fluorinated monoclinic HfO2(001), with 7.6 bridging F per nm², surface Hf atom (bonded to 4 O and 2 F, and to Cl of the adsorbate; 1.0 Å below the adsorbate-free surface's top heavy atom) beside intact adsorbed SiMe3Cl, coverage 0.95 per nm² / r2SCAN ΔSCF on r2SCAN+rVV10 geometries (remark: its lab check passed, but had no case like this; one of several forms of this termination; the surface is metastable, as it has a lower form; at best metastable, as a reacted form is lower; less sure for a transition metal in a compound) / core-level Hf 4f7/2 binding-energy shift (relative to the substrate's own line): 0.12 eV / initial-state part of the Hf 4f7/2 shift (relative to the substrate's own line): -0.10 eV / final-state (screening) part of the Hf 4f7/2 shift (relative to the substrate's own line): 0.22 eV